initially clean Ir(111) after adsorption of 1.3 I atoms per nm², surface unit cell of 0.76 nm²
functional: r2SCAN+rVV10
average Bader charge of added I at an fcc hollow site, bonded to 3 Ir: 0.04 e
mean I–Ir bond distance for I adsorbed in an fcc hollow and coordinated to 3 Ir: 2.697 Å

initially clean amorphous HfO2 after adsorption of 5.0 HBr/nm², surface unit cell of 1.20 nm²
functional: r2SCAN+rVV10
remark: a rebuilt layer, which a real surface needn't reach; one patch of a glass that a learned potential made
q_H from Bader charge analysis, averaged over added H with 1 O in the first coordination shell: 0.62 e
average H–O distance for added H with 1 bonded O neighbours: 0.976 Å

rearranged, initially bare β-Ga2O3(010) with 2.9 O/nm² each replaced by 2 Br, surface unit cell of 1.37 nm²
functional: r2SCAN+rVV10
remark: a rebuilt layer, which a real surface needn't reach
q_Br from Bader charge analysis, averaged over added Br with 1 Ga in the first coordination shell: -0.53 e
average Br–Ga distance for added Br with 1 bonded Ga neighbours: 2.312 Å

initially clean Mo(110) after adsorption of 4.8 Cl atoms per nm², surface unit cell of 0.84 nm²
functional: r2SCAN+rVV10
q_Cl from Bader charge analysis, averaged over added Cl with 3 Mo in the first coordination shell: -0.64 e
average Cl–Mo distance for added Cl with 3 bonded Mo neighbours: 2.554 Å

AlN(10-10), bare before modification, with each of 2.2 N per nm² replaced by 3 Br, surface unit cell of 0.93 nm²
functional: r2SCAN+rVV10
q_Br from Bader charge analysis, averaged over added Br with 2 Al in the first coordination shell: -0.82 e
average Br–Al distance for added Br with 2 bonded Al neighbours: 2.496 Å

initially bare α-quartz SiO2(0001), closed by siloxane bridges, after adsorbing 0.7 HF per nm², 1.44 nm² cell
functional: r2SCAN+rVV10
remark: a rebuilt layer, which a real surface needn't reach
q_H from Bader charge analysis, averaged over added H with 1 O in the first coordination shell: 0.64 e
average H–O distance for added H with 1 bonded O neighbours: 0.972 Å

restructured hexagonal La2O3(0001) surface, hydroxylated with OH groups, onto which 1.7 HCl per nm² have been adsorbed, surface unit cell of 1.20 nm²
functional: r2SCAN+rVV10
remark: a rebuilt layer, which a real surface needn't reach
mean Bader charge (added H bonded to 1 La and 1 O): 0.58 e
mean H-La bond length (added H bonded to 1 La and 1 O): 2.594 Å
mean H-O bond length (added H bonded to 1 La and 1 O): 0.995 Å

Si(100)-(2×1):H (one H on each dimer atom) with 6.8 H per nm² replaced by Br, surface unit cell of 1.18 nm²
functional: r2SCAN+rVV10
q_Br from Bader charge analysis, averaged over added Br with 1 Si in the first coordination shell: -0.68 e
average Br–Si distance for added Br with 1 bonded Si neighbours: 2.221 Å

initially bare wurtzite ZnO(10-10), after replacing 1.5 O per nm² by S, 1.34 nm² cell
functional: r2SCAN+rVV10
q_S from Bader charge analysis, averaged over added S with 3 Zn in the first coordination shell: -0.90 e
average S–Zn distance for added S with 3 bonded Zn neighbours: 2.255 Å

initially clean Ru(0001) after adsorption of 1.3 N atoms per nm², surface unit cell of 0.76 nm²
functional: r2SCAN+rVV10
mean Bader charge (added N bonded to 3 Ru, in an hcp hollow): -0.92 e
mean N-Ru bond length (added N bonded to 3 Ru, in an hcp hollow): 1.912 Å

initially bare Al(100), after adsorbing 6.3 O per nm², 1.27 nm² cell
functional: r2SCAN+rVV10
remark: a rebuilt layer, which a real surface needn't reach
q_O from Bader charge analysis, averaged over added O with 3 Al in the first coordination shell: -1.80 e
average O–Al distance for added O with 3 bonded Al neighbours: 1.867 Å

GaAs(110) slab with 2.2 HF per nm² adsorbed on its originally bare surface, surface unit cell of 1.35 nm²
functional: r2SCAN+rVV10
q_H from Bader charge analysis, averaged over added H with 1 As in the first coordination shell: -0.16 e
average H–As distance for added H with 1 bonded As neighbours: 1.506 Å

initially bare CoSi2(111), ending in a Si-Co-Si trilayer, after adsorbing 0.9 H per nm², surface unit cell of 1.10 nm²
functional: r2SCAN+rVV10
mean Bader charge (added H bonded to 1 Co and 1 Si): -0.45 e
mean H-Co bond length (added H bonded to 1 Co and 1 Si): 1.595 Å
mean H-Si bond length (added H bonded to 1 Co and 1 Si): 1.716 Å

initially clean W(110) after adsorption of 4.7 F atoms per nm², surface unit cell of 0.85 nm²
functional: r2SCAN+rVV10
q_F from Bader charge analysis, averaged over added F with 3 W in the first coordination shell: -0.74 e
average F–W distance for added F with 3 bonded W neighbours: 2.256 Å

α-Al2O3(0001) bearing 15.3 bridging OH groups per nm², after uptake of 2.9 HCl per nm², surface unit cell of 1.37 nm²
functional: r2SCAN+rVV10
mean Bader charge (added H bonded to 1 Cl and 1 O): 0.57 e
mean H-O bond length (added H bonded to 1 Cl and 1 O): 1.129 Å
mean H-Cl bond length (added H bonded to 1 Cl and 1 O): 1.640 Å

hydroxylated monoclinic ZrO2(-111) with 4.5×10¹⁴ bridging OH/cm², after adsorbing 6.0×10¹⁴ HCl/cm², surface unit cell of 1.33 nm²
functional: r2SCAN+rVV10
remark: a rebuilt layer, which a real surface needn't reach
q_Cl from Bader charge analysis, averaged over added Cl with 1 Zr in the first coordination shell: -0.69 e
average Cl–Zr distance for added Cl with 1 bonded Zr neighbours: 2.534 Å

hydroxylated anatase TiO2(001) [4.7 terminal OH nm⁻², 1.6 OH nm⁻² → Br], surface unit cell of 1.28 nm²
functional: r2SCAN+rVV10
remark: a rebuilt layer, which a real surface needn't reach
q_Br from Bader charge analysis, averaged over added Br with 2 Ti in the first coordination shell: -0.61 e
average Br–Ti distance for added Br with 2 bonded Ti neighbours: 2.639 Å

initially bare rutile SnO2(110), after adsorbing 2.3 HCl per nm², 1.29 nm² cell
functional: r2SCAN+rVV10
remark: sensitive to the slab's thickness
q_Cl from Bader charge analysis, averaged over added Cl with 1 Sn in the first coordination shell: -0.61 e
average Cl–Sn distance for added Cl with 1 bonded Sn neighbours: 2.398 Å

InGaZnO4 (amorphous, OH-terminated, rearranged) with Br substituted for OH at an areal density of 0.9 nm⁻², surface unit cell of 1.16 nm²
functional: r2SCAN+rVV10
remark: one patch of a glass that a learned potential made
q_Br from Bader charge analysis, averaged over added Br with 1 In in the first coordination shell: -0.61 e
average Br–In distance for added Br with 1 bonded In neighbours: 2.556 Å

initially bare InP(110), after adsorbing 8.2 HBr per nm², 1.47 nm² cell
functional: r2SCAN+rVV10
remark: a rebuilt layer, which a real surface needn't reach
q_H from Bader charge analysis, averaged over added H with 1 P in the first coordination shell: -0.47 e
average H–P distance for added H with 1 bonded P neighbours: 1.409 Å

initially bare TiN(100), after adsorbing 16.8 Br per nm², 0.71 nm² cell
functional: r2SCAN+rVV10
remark: a rebuilt layer, which a real surface needn't reach; the slab may be too thin
q_Br from Bader charge analysis, averaged over added Br with 2 Ti in the first coordination shell: -0.54 e
average Br–Ti distance for added Br with 2 bonded Ti neighbours: 2.617 Å

F-covered NiAl(110) at a coverage of 1.1 F atoms/nm², starting from the clean surface, surface unit cell of 0.92 nm²
functional: r2SCAN+rVV10
q_F from Bader charge analysis, averaged over added F with 1 Al in the first coordination shell: -0.89 e
average F–Al distance for added F with 1 bonded Al neighbours: 1.681 Å

Br-covered RuAl(110) at a coverage of 8.0 Br atoms/nm², starting from the clean surface, surface unit cell of 1.00 nm²
functional: r2SCAN+rVV10
remark: r2SCAN+rVV10's magnetism here may be an artefact
mean Bader charge (added Br bonded to 1 Al and 2 Ru): -0.55 e
mean Br-Ru bond length (added Br bonded to 1 Al and 2 Ru): 2.637 Å
mean Br-Al bond length (added Br bonded to 1 Al and 2 Ru): 2.481 Å

F-doped monolayer MoS2, F substituting for S at 5.7 nm⁻², surface unit cell of 1.40 nm²
functional: r2SCAN+rVV10
remark: a rebuilt layer, which a real surface needn't reach
q_F from Bader charge analysis, averaged over added F with 3 Mo in the first coordination shell: -0.75 e
average F–Mo distance for added F with 3 bonded Mo neighbours: 2.242 Å

initially clean Ag(100) after adsorption of 18.1 Cl atoms per nm², surface unit cell of 1.33 nm²
functional: r2SCAN+rVV10
remark: a rebuilt layer, which a real surface needn't reach
mean QTAIM charge of added chlorine bonded to 5 neighbouring Ag, with at least one such neighbour more than 0.6 Å above it: -0.52 e
mean chlorine–silver bond length for added chlorine that is 5-fold coordinated by silver and sits over 0.6 Å below at least one of those atoms: 2.705 Å

initially clean Cu(110) after adsorption of 1.4 S atoms per nm², surface unit cell of 0.72 nm²
functional: r2SCAN+rVV10
q_S from Bader charge analysis, averaged over added S with 5 Cu in the first coordination shell: -0.76 e
average S–Cu distance for added S with 5 bonded Cu neighbours: 2.362 Å

a rearranged form of bare C54-TiSi2(001), after adsorbing 7.7 H per nm², 1.57 nm² cell
functional: r2SCAN+rVV10
remark: a rebuilt layer, which a real surface needn't reach
mean Bader charge (added H bonded to 1 Si and 1 Ti): -0.68 e
mean H-Ti bond length (added H bonded to 1 Si and 1 Ti): 1.928 Å
mean H-Si bond length (added H bonded to 1 Si and 1 Ti): 1.643 Å

initially clean Pd(111) after adsorption of 15.3 H atoms per nm², surface unit cell of 0.79 nm²
functional: r2SCAN+rVV10
remark: its electronic state is in doubt; r2SCAN+rVV10's magnetism here may be an artefact
average Bader charge of added H at an fcc hollow site, bonded to 3 Pd: -0.09 e
mean H–Pd bond distance for H adsorbed in an fcc hollow and coordinated to 3 Pd: 1.792 Å

H-capped Si0.5Ge0.5(100)-(2×1) (one H per dimer atom) after uptake of 4.9 HF per nm², surface unit cell of 1.23 nm²
functional: r2SCAN+rVV10
remark: a rebuilt layer, which a real surface needn't reach; one random arrangement of the alloy
q_H from Bader charge analysis, averaged over added H with 1 Si in the first coordination shell: -0.66 e
average H–Si distance for added H with 1 bonded Si neighbours: 1.487 Å

GaN(10-10) slab with 1.0 HF per nm² adsorbed on its originally bare surface, surface unit cell of 0.99 nm²
functional: r2SCAN+rVV10
q_F from Bader charge analysis, averaged over added F with 1 Ga in the first coordination shell: -0.76 e
average F–Ga distance for added F with 1 bonded Ga neighbours: 1.767 Å